Within PBE0@PBE, orthorhombic SrBiO₂I (space group Cmcm) (+1% biaxial strain in the (010) plane) is found to have a calculated lowest direct bandgap of 4.923 eV.
monoclinic InTeI (space group P2₁/c) was studied in HSE06@PBE, where its calculated lowest direct bandgap equals 1.812 eV.